compound  theory  remark  result
Pnma CaSnO3(100) on P42/mnm NiF2(100)  r2SCAN+rVV10  -  work of separation per unit area 1.89 J/m²; minimum distance across the interface d_min 1.91 Å; interface dipole potential -1.29 eV
Cu3Ge(001) [Pmmn] grown on InSe(0001) [P-6m2]  r2SCAN+rVV10  -  minimum distance across the interface d_min 2.61 Å; interface dipole potential 0.218 eV
HfGe2(010) [Cmcm] grown on MoS2(0001) [R3m]  r2SCAN+rVV10  -  minimum distance across the interface d_min 2.40 Å; interface dipole potential -0.918 eV
film of Ba3SnO(110) [Pm-3m] on Lu2Si2O7(110) [C2/m]  r2SCAN+rVV10 with HSE06 band edges  this method failed a lab check: a barrier's change between two metals on one substrate  n-type Schottky barrier height 0.887 eV; p-type Schottky barrier height 5.84 eV